First-principles data

r2SCAN gives the cerium nickel germanide Ce2NiGe6 (C2/m, monoclinic) a computed Eg of 0.00 eV.
r2SCAN predicts that MnCrSbO6 (P312, trigonal) has a density of 5.89 g/cm³ and a cohesive energy of 4.81 eV atom⁻¹.